Task: estimate the ωB97M-V/SMD//B3LYP-D4 with no outer waters and a literature proton hydration energy result for the aqueous equilibrium [CoF2(H2O)4]⁺ ⇌ [CoF2(OH)(H2O)3] + H⁺ (remark: this method missed its lab check; the method's mean absolute error on like measurements is 4.1 log units; a closed shell was kept, though an open one is lower).
Answer: pKa value at 25 °C 1.4 and standard Gibbs free energy change for the reaction at 25 °C 7.8 kJ mol⁻¹

Task: estimate the PBE0-D3(BJ)/SMD//B3LYP-D4 with 12 explicit outer waters result for the reaction [Zn(C4H4O6)(H2O)5](aq) ⇌ [Zn(C4H4O6)(OH)(H2O)4]⁻(aq) + H⁺(aq) (ligand, in any protonation state: L-tartrate) (remark: the same calculation in ωB97M-V/SMD missed its lab check; the method's mean absolute error on like measurements is 2.2 log units).
Answer: pKa value at 25 °C 9.4

Q: What does LC-ωPBE-D3(BJ)/SMD//B3LYP-D4 with no outer waters and a literature proton hydration energy give for the reaction [Al(C2H5NO2)(OH)(H2O)4]²⁺ ⇌ [Al(C2H4NO2)(OH)(H2O)3]⁺ + H2O + H⁺ in aqueous solution (ligand, in any protonation state: glycinate) (remark: the same calculation in ωB97M-V/SMD missed its lab check; the method's mean absolute error on like measurements is 4.1 log units)?
A: The pKa value at 25 °C is 0.0.

Q: What does DLPNO-CCSD(T)/CBS//B3LYP-D4 plus ωB97M-V/SMD solvation with no outer waters and a literature proton hydration energy give for the uptake of one H2O molecule by [Ti(C2H3O2)(OH)3(H2O)](aq) yielding [TiO(C2H3O2)(OH)2(H2O)2]⁻(aq) plus H⁺(aq) (ligand, in any protonation state: acetate) (remark: the same calculation in ωB97M-V/SMD missed its lab check; the method's mean absolute error on like measurements is 4.4 log units)?
A: The pKa value at 25 °C is 5.0.